{"formula": "PtIr", "sg": "P4/nmm", "case": "Rh_Ir center, 1/16 substitution", "xc": "GGA-PBEsol", "remark": "doubtful: the average over energy may be far from the value at the Fermi level itself, and can even change the other way", "density of states within about 0.4 eV of the Fermi level [states/eV per atom]": 1.156}
{"formula": "Tl2CuAgCl6", "sg": "I4/mmm", "xc": "r²SCAN", "lattice constant a [Å]": 6.933, "lattice constant c [Å]": 10.26}
{"formula": "MnTaTi4", "sg": "C2/m", "xc": "GGA-PBEsol", "volume [Å³ per atom]": 15.4}
{"formula": "Hf5C4N (100)", "sg": "C2/m", "case": "18.7 Å thick film", "xc": "GGA-PBEsol", "density of states within about 0.2 eV of the Fermi level [states/eV per atom]": 0.297}